formula & case & theory & remark & result \\
\hline
isolated neutral Nb–Cd diatomic system & lowest-energy state found, zero impact parameter, as a function of c.m. collision energy & scalar-relativistic Hartree-Fock & not checked against measurements & distance of closest approach (at 1 eV) 2.497 Å; distance of closest approach (at 3 eV) 2.205 Å; distance of closest approach (at 10 eV) 1.840 Å; distance of closest approach (at 30 eV) 1.516 Å; distance of closest approach (at 100 eV) 1.188 Å; distance of closest approach (at 300 eV) 0.931 Å \\
an isolated pair of neutral Mo and Lu atoms & lowest electronic state found, head-on collision, by centre-of-mass energy & scalar-relativistic ωB97M-V & not checked against measurements & distance of closest approach (at 1 eV) 1.910 Å; distance of closest approach (at 3 eV) 1.794 Å; distance of closest approach (at 10 eV) 1.604 Å; distance of closest approach (at 30 eV) 1.397 Å; distance of closest approach (at 100 eV) 1.150 Å; distance of closest approach (at 300 eV) 0.929 Å \\
isolated neutral Ti–Fe diatomic system & lowest-energy state found, zero impact parameter, as a function of c.m. collision energy & scalar-relativistic CCSD(T) & not checked against measurements; less sure, as one determinant describes the pair poorly & distance of closest approach (at 1 eV) 1.406 Å; distance of closest approach (at 3 eV) 1.343 Å; distance of closest approach (at 10 eV) 1.228 Å \\
isolated neutral Si–Mn diatomic system & lowest-energy state found, zero impact parameter, as a function of c.m. collision energy & scalar-relativistic r²SCAN & not checked against measurements & distance of closest approach (at 1000 eV) 0.4463 Å; distance of closest approach (at 3000 eV) 0.2945 Å \\
isolated neutral Co–Br diatomic system & lowest-energy state found, zero impact parameter, as a function of c.m. collision energy & scalar-relativistic r²SCAN & not checked against measurements; r2SCAN's free Co atom has a configuration that isn't the lowest in CCSD(T) & distance of closest approach (at 1 eV) 1.659 Å; distance of closest approach (at 3 eV) 1.592 Å; distance of closest approach (at 10 eV) 1.446 Å; distance of closest approach (at 30 eV) 1.247 Å; distance of closest approach (at 100 eV) 1.004 Å \\
an isolated pair of neutral Cl and Ba atoms & lowest electronic state found, head-on collision, by centre-of-mass energy & scalar-relativistic MP2 & not checked against measurements & distance of closest approach (at 1 eV) 1.961 Å; distance of closest approach (at 3 eV) 1.885 Å; distance of closest approach (at 10 eV) 1.711 Å; distance of closest approach (at 30 eV) 1.467 Å; distance of closest approach (at 100 eV) 1.156 Å; distance of closest approach (at 300 eV) 0.861 Å \\
isolated neutral C–Rh diatomic system & lowest-energy state found, zero impact parameter, as a function of c.m. collision energy & scalar-relativistic CCSD(T) & not checked against measurements & distance of closest approach (at 1000 eV) 0.4053 Å; distance of closest approach (at 3000 eV) 0.2617 Å \\
isolated neutral Mo–Te diatomic system & lowest-energy state found, zero impact parameter, as a function of c.m. collision energy & scalar-relativistic Hartree-Fock & not checked against measurements & distance of closest approach (at 1000 eV) 0.709 Å; distance of closest approach (at 3000 eV) 0.507 Å \\
isolated neutral Ga–Pb diatomic system & lowest-energy state found, zero impact parameter, as a function of c.m. collision energy & scalar-relativistic r²SCAN & not checked against measurements & distance of closest approach (at 300 eV) 0.928 Å; distance of closest approach (at 1000 eV) 0.685 Å; distance of closest approach (at 3000 eV) 0.504 Å \\
isolated neutral He–Co diatomic system & lowest-energy state found, zero impact parameter, as a function of c.m. collision energy & scalar-relativistic Hartree-Fock & not checked against measurements & distance of closest approach (at 1 eV) 1.920 Å; distance of closest approach (at 3 eV) 1.426 Å; distance of closest approach (at 10 eV) 1.048 Å; distance of closest approach (at 30 eV) 0.783 Å; distance of closest approach (at 100 eV) 0.535 Å; distance of closest approach (at 300 eV) 0.3633 Å \\
isolated neutral N–Te diatomic system & lowest-energy state found, zero impact parameter, as a function of c.m. collision energy & scalar-relativistic MP2 & not checked against measurements & distance of closest approach (at 1 eV) 1.506 Å; distance of closest approach (at 3 eV) 1.444 Å; distance of closest approach (at 10 eV) 1.318 Å; distance of closest approach (at 30 eV) 1.151 Å; distance of closest approach (at 100 eV) 0.909 Å; distance of closest approach (at 300 eV) 0.672 Å \\
isolated neutral Kr–Cd diatomic system & lowest-energy state found, zero impact parameter, as a function of c.m. collision energy & scalar-relativistic CCSD(T) & not checked against measurements & distance of closest approach (at 1000 eV) 0.671 Å; distance of closest approach (at 3000 eV) 0.4735 Å \\
isolated neutral K–Lu diatomic system & lowest-energy state found, zero impact parameter, as a function of c.m. collision energy & scalar-relativistic PBE0 & not checked against measurements & distance of closest approach (at 1 eV) 2.505 Å; distance of closest approach (at 3 eV) 2.138 Å; distance of closest approach (at 10 eV) 1.743 Å; distance of closest approach (at 30 eV) 1.412 Å; distance of closest approach (at 100 eV) 1.084 Å; distance of closest approach (at 300 eV) 0.832 Å \\
isolated neutral V–Pb diatomic system & lowest-energy state found, zero impact parameter, as a function of c.m. collision energy & scalar-relativistic LDA & not checked against measurements; lacks spin-orbit coupling, which matters here & distance of closest approach (at 1 eV) 1.954 Å; distance of closest approach (at 3 eV) 1.859 Å; distance of closest approach (at 10 eV) 1.667 Å; distance of closest approach (at 30 eV) 1.434 Å; distance of closest approach (at 100 eV) 1.151 Å \\
isolated neutral Be–Ag diatomic system & lowest-energy state found, zero impact parameter, as a function of c.m. collision energy & scalar-relativistic LDA & not checked against measurements & distance of closest approach (at 1 eV) 1.536 Å; distance of closest approach (at 3 eV) 1.427 Å; distance of closest approach (at 10 eV) 1.228 Å; distance of closest approach (at 30 eV) 1.010 Å; distance of closest approach (at 100 eV) 0.772 Å; distance of closest approach (at 300 eV) 0.556 Å \\
an isolated pair of neutral Ne and Tc atoms & lowest electronic state found, head-on collision, by centre-of-mass energy & scalar-relativistic LDA & not checked against measurements & distance of closest approach (at 1 eV) 1.972 Å; distance of closest approach (at 3 eV) 1.721 Å; distance of closest approach (at 10 eV) 1.429 Å; distance of closest approach (at 30 eV) 1.185 Å; distance of closest approach (at 100 eV) 0.903 Å; distance of closest approach (at 300 eV) 0.678 Å \\